Simulation summary

crystal, case, theory, remark, result
amorphous indium-zinc oxide (1:3 In:Zn), "Zn atom (bonded to 4 O; 2.49 Å from the defect) at interstitial H (charge +1; as a hydroxyl; nearest metals Zn at 2.4 Å, Zn at 2.4 Å, Zn at 2.5 Å, Zn at 2.5 Å and In at 3.0 Å)", r²SCAN, such values missed their lab check; a learned potential made the glass; includes a lasting rearrangement of the glass, ⁶⁷Zn quadrupole coupling constant (C_Q) -17.9 MHz; EFG asymmetry parameter η 0.77
amorphous Ga-Zn oxide (Ga:Zn = 1:5), "Zn atom (bonded to 4 O at 1.96 to 2.12 Å) (the lower in coupling of 2 such), defect-free, quenched sample 4", LAK on r2SCAN geometries, such values missed their lab check; a learned potential made the glass, ⁶⁷Zn quadrupole coupling constant (C_Q) 22.4 MHz
amorphous gallium-zinc oxide (1:2 Ga:Zn), "Zn atom (bonded to 4 O; to 5 O without the defect; 2.66 Å from the defect) at an O vacancy (charge +2; the missing O was bonded to 1 Ga and 3 Zn; nearest metals Zn at 2.1 Å, Ga at 2.3 Å, Zn at 2.5 Å, Zn at 2.7 Å and Zn at 2.9 Å)", r²SCAN, "such values missed their lab check; a learned potential made the glass; includes a lasting rearrangement of the glass; the sign means little, as η is near 1", ⁶⁷Zn quadrupole coupling constant (C_Q) -24.5 MHz; EFG asymmetry parameter η 0.94
amorphous Ga-Zn oxide (Ga:Zn = 1:1), "Zn atom (bonded to 4 O; 3.60 Å from the defect) at interstitial H (charge -1; as a hydroxyl; nearest metals Zn at 2.4 Å, Ga at 2.5 Å, Ga at 2.6 Å, Zn at 2.6 Å and Ga at 2.9 Å)", HSE06 on r2SCAN geometries, such values missed their lab check; a learned potential made the glass; metals trap two of the electrons, ⁶⁷Zn quadrupole coupling constant (C_Q) -16.9 MHz
non-crystalline In–Ga–Zn oxide with [In]:[Ga]:[Zn] = 1:1:4, "Zn atom (bonded to 4 O; 2.35 Å from the defect) at an O vacancy holding one H (charge -1; as H on metal; the missing O was bonded to 1 In and 2 Zn; nearest metals Zn at 1.6 Å, Zn at 1.8 Å, In at 1.8 Å, Zn at 2.8 Å and In at 2.9 Å)", HSE06 on r2SCAN geometries, "such values missed their lab check; a learned potential made the glass; metals trap two of the electrons, and in HSE06 such forms are almost never as stable as charge +1", ⁶⁷Zn quadrupole coupling constant (C_Q) 13.3 MHz
amorphous In-Zn oxide (In:Zn = 1:2), "Zn atom (bonded to 4 O at 1.98 to 2.06 Å), defect-free, quenched sample 6", LAK on r2SCAN geometries, such values missed their lab check; a learned potential made the glass, ⁶⁷Zn quadrupole coupling constant (C_Q) 16.2 MHz
non-crystalline In–Ga–Zn oxide with [In]:[Ga]:[Zn] = 2:1:3, "Zn atom (bonded to 4 O; 3.28 Å from the defect) at an O vacancy holding one H (charge +1; as H on metal; the missing O was bonded to 3 In and 1 Zn; nearest metals In at 2.0 Å, Zn at 2.3 Å, In at 2.4 Å, In at 2.5 Å and Zn at 2.8 Å)", r²SCAN, "such values missed their lab check; a learned potential made the glass; the sign means little, as η is near 1", ⁶⁷Zn quadrupole coupling constant (C_Q) 24.0 MHz; EFG asymmetry parameter η 0.96
amorphous In-Zn oxide (In:Zn = 1:5), "Zn atom (bonded to 4 O at 1.95 to 2.10 Å), defect-free, quenched sample 6", LAK on r2SCAN geometries, "such values missed their lab check; a learned potential made the glass; the sign means little, as η is near 1", ⁶⁷Zn quadrupole coupling constant (C_Q) 16.9 MHz
non-crystalline In–Ga–Zn oxide with [In]:[Ga]:[Zn] = 2:1:2, "Zn atom (bonded to 3 O; to 4 O without the defect; 2.34 Å from the defect) at an O vacancy holding two H (charge +2; as one H on metal and a hydroxyl; the missing O was bonded to 2 In and 1 Zn; nearest metals In at 1.8 Å, Zn at 2.5 Å, Zn at 2.7 Å, In at 2.8 Å and Zn at 3.2 Å)", HSE06 on r2SCAN geometries, such values missed their lab check; a learned potential made the glass; the structure isn't a minimum in HSE06; includes a lasting rearrangement of the glass, ⁶⁷Zn quadrupole coupling constant (C_Q) 51.9 MHz
amorphous indium-zinc oxide (1:1 In:Zn), "Zn atom (bonded to 4 O; 3.33 Å from the defect) at an O vacancy (charge 0; the missing O was bonded to 1 In and 3 Zn; nearest metals In at 1.5 Å, Zn at 1.9 Å, Zn at 2.2 Å, Zn at 2.9 Å and Zn at 3.3 Å)", r²SCAN, such values missed their lab check; a learned potential made the glass, ⁶⁷Zn quadrupole coupling constant (C_Q) 17.5 MHz; EFG asymmetry parameter η 0.70
non-crystalline In–Ga–Zn oxide with [In]:[Ga]:[Zn] = 2:3:1, "Zn atom (bonded to 5 O; to 4 O without the defect; 2.46 Å from the defect) at interstitial H (charge -1; as a hydroxyl; nearest metals Ga at 2.3 Å, Zn at 2.5 Å, Zn at 2.8 Å, Ga at 2.9 Å and In at 2.9 Å)", LAK on r2SCAN geometries, "such values missed their lab check; a learned potential made the glass; it may ionize in a larger cell; metals trap two of the electrons, and in HSE06 such forms are almost never as stable as charge +1", ⁶⁷Zn quadrupole coupling constant (C_Q) 23.6 MHz
amorphous In-Ga-Zn oxide (In:Ga:Zn = 1:3:6), "Zn atom (bonded to 4 O; 3.33 Å from the defect) at an O vacancy holding two H (charge 0; as two H on metals; the missing O was bonded to 1 Ga and 3 Zn; nearest metals Ga at 1.6 Å, Zn at 2.1 Å, Zn at 2.2 Å, Zn at 2.7 Å and Zn at 3.4 Å)", HSE06 on r2SCAN geometries, such values missed their lab check; a learned potential made the glass, ⁶⁷Zn quadrupole coupling constant (C_Q) -19.7 MHz